[a model fitted to full electron-phonon transport (PBEsol, on bands fitted to HSE06's, with spin-orbit coupling)] 1T-HfSe2 in P-3m1, carriers: holes: maximum p-type power factor = 8 μW/(cm K²)
[a model fitted to full electron-phonon transport (PBEsol, on bands fitted to HSE06's, with spin-orbit coupling)] Bi2 Cs3 In1 in Ibam: maximum p-type power factor = 7 μW/(cm K²)
[a model fitted to full electron-phonon transport (PBEsol, on bands fitted to HSE06's, with spin-orbit coupling)] Ag1 Al1 As1 P3 Si2 in P1, carriers: holes: maximum p-type power factor = 28 μW/(cm K²)
[a model fitted to full electron-phonon transport (PBEsol, on bands fitted to HSE06's)] Ag1 Te2 Tm1 in P-3m1: maximum p-type power factor = 15 μW/(cm K²)